Computed values

the reaction Rh(EtCp)(CO)2* → Rh(EtCp)(CO)* + CO* on Rh(111) precovered with 10.2 H per nm², 1.57 nm² cell
functional: rev-vdW-DF2
r(Rh···C) of the scissile bond in the transition structure: 2.54 Å
ν_imag of the transition state (magnitude, slab frozen): 100 cm⁻¹
transition-state net Bader charge of the adsorbate: 0.04 e
ZPE(TS) − ZPE(reactant state): -0.02 eV